| Crystal | Space group | System | Method | Remark | ²⁹Si Fermi contact term [MHz] | Anisotropic ²⁹Si hyperfine constant b (A∥ = a + 2b) [MHz] |
|---|---|---|---|---|---|---|
| Si | - | vacancy adjacent to substitutional Sn (Vac_Si–Sn_Si), charge -1, spin 1/2, about C2h symmetry, nucleus: Si with 4 Si at 2.35 to 2.36 Å, 3.89 Å from the atom with the most spin, mean of 4 alike | PBEsol on HSE06 geometries | sensitive to the k-mesh; the isotropic part lacks core polarization | -6.62 | -2.15 |
| α-quartz SiO2 | P3221 | interstitial F next to interstitial H, charge +1, spin 1/2, about C1 symmetry, nucleus: Si with 4 O at 1.60 to 1.81 Å and 1 F at 1.63 Å, 1.81 Å from the atom with the most spin | r²SCAN on HSE06 geometries | HSE06, which gave the structure, may spread the hole too far; the isotropic part lacks core polarization | 20.6 | -0.87 |
| 4H-SiC | - | Si vacancy defect adjacent to O substituting for C (Vac_Si–O_C), 4H polytype, charge 0, spin 1, on the hexagonal site of C and the quasi-cubic site of Si, about Cs symmetry, nucleus: Si with 4 C at 1.82 to 1.92 Å, 3.67 Å from the atom with the most spin | DFT-HSE06 | the isotropic part lacks core polarization | 10.6 | 0.07 |
| β-Si3N4 | - | P substituting for N (P_N), charge +1, spin 1/2, on the N site with 3 Si at a mean 1.73 Å, about C3h symmetry, nucleus: Si with 4 N at 1.72 to 1.74 Å, 3.97 Å from the atom with the most spin, mean of 6 alike | DD-PBE0 on HSE06 geometries | this charge is never the stable one; the isotropic part lacks core polarization | -0.47 | -0.21 |